DFT results

According to LAK on r2SCAN geometries, an O atom (bonded to 1 In and 2 Ga; 3.87 Å from the defect) at interstitial H (charge -1; as H on metal; nearest metals Ga at 1.7 Å, Ga at 2.0 Å, Zn at 2.9 Å, Ga at 2.9 Å and Ga at 3.4 Å) in low-density a-InGaZnO4 (ρ = 5.53 g/cm³) (remark: such values missed their lab check; a learned potential made the glass; usually not the lowest form at this charge; includes a lasting rearrangement of the glass; the sign means little, as η is near 1) has a ¹⁷O quadrupolar coupling constant C_Q of -3.47 MHz.